First-principles data

Calculations on an In atom (bonded to 5 O; 3.88 Å from the defect) at an O vacancy holding two H (charge 0; as two H on metals; the missing O was bonded to 2 Ga and 1 Zn; nearest metals Ga at 1.9 Å, Zn at 2.1 Å, Ga at 2.2 Å, In at 3.4 Å and Ga at 3.7 Å) in a-InGaZnO₄ (low density, 5.24 g/cc) with r2SCAN (remark: not checked against measurements; a learned potential made the glass; with the core hole its sign may differ) yield an In 1s binding energy shift in the initial-state approximation, relative to the In mean in the pristine film of -0.46 eV and an initial-state indium 1s core-electron binding energy minus that of the same atom without the defect of 0.05 eV.